{"compound": "Hf1 O4 Zr1(0 1 0) surface", "space_group": "Pc, monoclinic", "system": "10.6-Å-thick slab", "method": "RPBE", "remark": "doubtful: it includes the strain energy of another functional's geometry", "γ_surf [J/m2]": 0.73}
{"compound": "Cs1 O2", "space_group": "I4/mmm, tetragonal", "system": "S-for-O substitution, -2% (001) epitaxial strain, dopant fraction 1/16", "method": "r2SCAN meta-GGA", "electronic DOS in a window of about ±0.4 eV centered on the Fermi energy [states/eV per atom]": 1.167}
{"compound": "ε-FeSi", "system": "P-for-Si substitution, x_P = 25%", "method": "HSE06 hybrid DFT", "theoretical gap between the highest occupied and lowest unoccupied levels [eV]": 0.097, "net spin magnetization integrated over the cell [μB]": 1, "maximum site-projected spin moment [μB]": 1.185}
{"compound": "AsSbSeTe2", "space_group": "C2", "method": "DFT (PBE)", "lattice constant a [Å]": 7.389, "b lattice parameter [Å]": 21.86, "c-axis length [Å]": 4.237}
{"compound": "Mg2 P2 Pb1", "space_group": "P-4m2, tetragonal", "method": "PW91", "V/N [Å³ per atom]": 22.3}
{"compound": "Ce1 Hf3 O8", "space_group": "Pm-3m, cubic", "method": "DFT (PBEsol)", "V/N [Å³ per atom]": 11.2}
{"compound": "Ni1 Si2", "space_group": "Fm-3m, cubic", "system": "neutral vacancy on the Ni sublattice, supercell size: 24 atoms, chemical potential limit: Si-rich", "method": "DFT (PBE)", "ΔE_f [eV]": 1.29}
{"compound": "S4 Se2 Sn3", "system": "P-for-S substitution (site 2 of 4) in a sheet, 1-in-12 replacement", "method": "DFT (PBEsol)", "remark": "doubtful", "work function Φ [eV]": 5.89}
{"compound": "Fe1 Ga3(0 0 1) surface", "space_group": "P42/mnm, tetragonal", "system": "13.0-Å-thick slab", "method": "DFT (PBEsol)", "magnetic moment [μB per atom]": 0.14}
{"compound": "Cd2 S1 Te1", "space_group": "P3m1, trigonal", "system": "Mn-for-Cd substitution (next to 3 S and 1 Te), (0001) biaxial strain ε_∥ = +3% (ordered-cell indexing), 1 of 18 sublattice sites", "method": "r2SCAN meta-GGA", "theoretical widest gap in the density of states around E_F [eV]": 0.633, "theoretical gap between the highest occupied and lowest unoccupied levels [eV]": 0.633}
{"compound": "Pt1 Si1 Zr1", "space_group": "Pnma, orthorhombic", "method": "DFT (PBEsol)", "remark": "doubtful: it includes the strain energy of another functional's geometry", "enthalpy of formation [eV atom⁻¹]": -1.23}
{"compound": "Hf1 Nb1 Se4", "space_group": "P2/m, monoclinic", "system": "ultrathin sheet, 2-layer-thick film", "method": "PBE+D3(BJ)", "cleavage energy [J/m2]": 0.57}